{"formula": "Ti8In2N4SeS", "sg": "Imm2", "xc": "HSE06", "remark": "doubtful: it includes the strain energy of another functional's geometry", "energy of mixing from Ti4InN2S and Ti4InN2Se in the P-6m2 structure [meV/atom]": 5.598}